Computed values

With r2SCAN molecular dynamics, we obtain for a knocked-on sulfur atom in MoS₂ (2H, bonded to 3 Mo, 150 atoms at 0 K, r2SCAN+rVV10 lattice, kick [0.8 -1 0.2 -0.14], 60° off bond, 1.4 Å impact parameter with the S atom 2.8 Å ahead, one run after a 13.1 eV kick) a time of the highest potential energy of 100.2 fs, a distance of the struck atom from its site (at the highest potential energy) of 4.14 Å, a closest Mo-Mo approach in the cell of 2.94 Å, a closest Mo-S approach in the cell of 2.08 Å and a closest S-S approach in the cell of 1.80 Å.
Calculations on a knocked-on silicon atom in SiC (P6₃mc, hexagonal) (4H polytype, one of its inequivalent sites, bonded to 4 C, 192-atom supercell, 0 K, PKA direction about 3° from [112̄0] and 37° from pointing at a bonded neighbour, trajectory 0.2 Å off the Si atom 3.1 Å ahead, a single simulation with 56.3 eV given to the recoil) with r2SCAN molecular dynamics yield a time of the highest potential energy of 59.1 fs, a distance of the struck atom from its site (at the highest potential energy) of 3.59 Å, a closest C-C approach in the cell of 1.19 Å, a closest C-Si approach in the cell of 1.34 Å and a closest Si-Si approach in the cell of 1.44 Å.
Calculations on a knocked-on oxygen atom in HfO₂ (monoclinic baddeleyite, a < b < c, β = 99°, PKA coordinated by 3 Hf, 192-atom supercell at 0 K, recoil direction about 3° from [010] and 40° from the direction to a bonded neighbor, impact parameter 1.2 Å to the O atom 2.5 Å ahead, single trajectory at a PKA energy of 22.6 eV) with r2SCAN molecular dynamics yield a time of the highest potential energy of 27.7 fs, a distance of the struck atom from its site (at the highest potential energy) of 3.10 Å, a closest Hf-Hf approach in the cell of 2.96 Å, a closest Hf-O approach in the cell of 1.53 Å and a closest O-O approach in the cell of 1.26 Å.
With r2SCAN molecular dynamics, we obtain for a knocked-on aluminum atom in Al₂O₃ (α-Al2O3 structure type, 6 coordinating O atoms, supercell of 190 atoms at 0 K, launched along [0.22 -0.47 0.25 1] with 39.1 eV of kinetic energy, 41° from the vector to a coordinating atom, Al atom 2.6 Å ahead lying 0.7 Å off the recoil line, individual trajectory) a time of the highest potential energy of 45.2 fs, a distance of the struck atom from its site (at the highest potential energy) of 1.81 Å, a closest Al-Al approach in the cell of 1.49 Å, a closest Al-O approach in the cell of 1.37 Å and a closest O-O approach in the cell of 2.08 Å.